DFT results

r²SCAN predicts that B2FeNi (No. 59) has a formation energy of -0.26 eV per atom.

r²SCAN predicts that AlN4VZn2 (No. 7) has a bulk modulus of 182 GPa.